Simulation summary

When NH₃ on the (111) surface of rhodium precovered with 11.9 oxygen atoms per nm² (1.01 nm² cell) is calculated with RPBE//rev-vdW-DF2 (remark: the same calculation in rev-vdW-DF2 missed its lab check on clean surfaces), the binding energy to the surface (negative if bound) is -0.85 eV and the adsorption energy penalty vs. the clean surface (positive = weaker binding) is -0.26 eV.
We ran RPBE//rev-vdW-DF2 on HBr on the (321) surface of molybdenum precovered with 7.2 bromine atoms per nm² (1.11 nm² cell) (remark: the same calculation in rev-vdW-DF2 missed its lab check on clean surfaces) and found that its binding energy to the surface (negative if bound) is 0.47 eV and its adsorption energy penalty vs. the clean surface (positive = weaker binding) is 0.59 eV.